DFT results

tetragonal Y2ScInN4 in P4/mmm, biaxially strained by +1.5% in the (001) plane | MACE-MPA-0 (machine-learned potential) (remark: without LO-TO splitting) | highest-frequency Γ mode without LO–TO splitting 477 cm^-1